DFT results

Within r2SCAN+D4, Bi2O3 in C2 is found to have a density of 9.20 g/cc. When Bi2O3 (α (bismite), P21/c) is measured, the density is 9.371 g/cm³ (298 K, X-ray density).

Within DFT (r2SCAN), Yb2ZnPb in Fm-3m (ISPIN = 1) is found to have a density of 10.00 g/cc, a cohesive energy per atom of 2.62 eV per atom and a DOS at EF of 0.448 per eV per atom.

Cs2PtS2 in Immm was studied in hybrid DFT (HSE06), where its calculated minimum vertical gap between the valence and conduction bands equals 2.74 eV.

bismuth tellurobromide in P3m1 was studied in hybrid DFT (HSE06), where its calculated minimum vertical gap between the valence and conduction bands equals 1.72 eV. As measured, it has a smallest direct gap of 0.59 eV (absorption edge).

Within DFT (PBE), CaMg2P2 in P-3m1 is found to have a volume per atom of 21.7 Å³ per atom.

Within r2SCAN+rVV10, KNaBiAs in P2_1/c is found to have a magnetic moment per atom of 0.00 μB per atom.

Within DFT (r2SCAN), Li5Ni3O8 in P-1 (remark: the magnetic order is undecided) is found to have a maximum atomic magnetic moment μ_max of 1.25 μ_B, a saturation magnetization of 0.06 T, an abs(P(EF)) of 43 % and an energy of the lowest non-ferromagnetic order relative to the ferromagnetic state of -2 meV per magnetic atom.

BeTiN2 in P-3m1 was studied in DFT (r2SCAN), where its ΔHf equals -1.42 eV per atom.